First-principles data

| Crystal | Space group | Method | Lowest ω_opt(Γ) (< 0 if imaginary) [cm⁻¹] |
|---|---|---|---|
| C6H10BrNPbS2 | P-1, triclinic | rVV10 | 27.68 |